First-principles data

r2SCAN meta-GGA predicts that Cu7GaAl6O14 in P63/m has a volumetric mass density of 5.32 g/cm³, a decomposition energy (negative if stable) of 4 meV/atom and a cohesive energy of the solid of 5.44 eV per atom. r2SCAN meta-GGA predicts that Sc2Ge2O7 in C2/c, #15 has a volumetric mass density of 4.21 g/cm³, a decomposition energy (negative if stable) of 10 meV/atom and a cohesive energy of the solid of 6.01 eV per atom. GGA-PBEsol gives Ga6Cu4Ni2Hf in Immm, #71 a volumetric mass density of 9.24 g/cm³ and a DOS at E_F of 0.41 per eV per atom. r2SCAN meta-GGA gives Bi2S in P-3m1, #164 a volumetric mass density of 7.94 g/cm³, a decomposition energy (negative if stable) of 47 meV/atom, a cohesive energy of the solid of 2.70 eV per atom and a DOS at E_F of 0.10 per eV per atom. In the lab, ReCuO4 (phase not stated) shows a density of 5.7 g/cm³. r2SCAN+U+rVV10 gives ReCuO4 in I-4, #82 a volumetric mass density of 5.72 g/cm³ and a decomposition energy (negative if stable) of 74 meV/atom. rev-vdW-DF2 predicts that Ga8SbBr8Cl7 in P2, #3 has a volumetric mass density of 3.61 g/cm³. r2SCAN meta-GGA gives Ti7PtO16 in P-42m, #111 a volumetric mass density of 4.73 g/cm³, a decomposition energy (negative if stable) of 52 meV/atom and a cohesive energy of the solid of 6.43 eV per atom. GGA-PBEsol gives Al9Co2La in P6/mmm, #191 a volumetric mass density of 4.09 g/cm³, a decomposition energy (negative if stable) of 2 meV/atom and a DOS at E_F of 0.31 per eV per atom. r2SCAN meta-GGA gives Al3Ca in Cmcm, #63 (spin-paired calculation) a volumetric mass density of 2.28 g/cm³, a cohesive energy of the solid of 3.46 eV per atom and a DOS at E_F of 0.325 per eV per atom. r2SCAN meta-GGA gives AlScHgSiO6 in C2, #5 a volumetric mass density of 5.45 g/cm³ and a cohesive energy of the solid of 5.74 eV per atom. r2SCAN+rVV10 predicts that Cu2Dy3La3Si2S14 in P3, #143 has a volumetric mass density of 5.06 g/cm³ and a decomposition energy (negative if stable) of 16 meV/atom. GGA-PBEsol gives Ti2CsOTe2 in P4/mmm, #123 a volumetric mass density of 5.73 g/cm³, a decomposition energy (negative if stable) of -25 meV/atom and a DOS at E_F of 0.38 per eV per atom. r2SCAN meta-GGA predicts that SnYNa in P-62m, #189 has a volumetric mass density of 4.68 g/cm³, a decomposition energy (negative if stable) of 105 meV/atom, a cohesive energy of the solid of 3.32 eV per atom and a DOS at E_F of 0.13 per eV per atom. r2SCAN meta-GGA predicts that Be3MgO4 in I-42m, #121 has a volumetric mass density of 3.02 g/cm³, a decomposition energy (negative if stable) of 134 meV/atom and a cohesive energy of the solid of 5.90 eV per atom. r2SCAN meta-GGA gives GaIn3O6 in R-3, #148 a volumetric mass density of 6.94 g/cm³, a decomposition energy (negative if stable) of 20 meV/atom and a cohesive energy of the solid of 4.60 eV per atom. r2SCAN+rVV10 gives NiCo6FeTh8Sb8 in F-43m, #216 a volumetric mass density of 10.04 g/cm³, a decomposition energy (negative if stable) of 101 meV/atom, a cohesive energy of the solid of 5.37 eV per atom and a DOS at E_F of 0.00 per eV per atom.